Computed values

Calculations on InGaPAs (#160) (+1% (0001) biaxial strain, out-of-plane dimension fixed) with HSE06@PBE yield a calculated smallest direct gap of 0.457 eV.
Calculations on InGa2P3 (#119) (-3.6% uniaxial strain parallel to [100]) with rev-vdW-DF2 yield a calculated smallest direct gap of 0.716 eV.
Calculations on KSrZrNbO6 (#216) with PBE0@PBE yield a calculated smallest direct gap of 4.958 eV.
With GW (G₀W₀@PBE), we obtain for SrCaF4 (#166) (+3% isotropic strain within the (0001) plane) a calculated smallest direct gap of 10.27 eV.